Calculated properties

compound & case & method & remark & net growth per cycle (GPC) of Ru at 100 °C [atoms/nm²] \\
\hline
Ru(butadiene)(ethylbenzene)/H2O thermal ALD process for Ru on Ru(10-15) & doses: 10 Pa for 2 s then 100 Pa for 10 s, with 5 s purges, PhEt: ethylbenzene & a mean-field microkinetic model on rev-vdW-DF2 (worse than guessing on published processes) & this model missed its lab check; every site acts as a step edge in the model; the precursor already loosens a ligand as it lands; the model has no sink for the precursor's carbon, so any that stays limits growth; no growth of Ru, with solid C favoured; that may be false, as this functional puts deposition too far uphill & 0.00 \\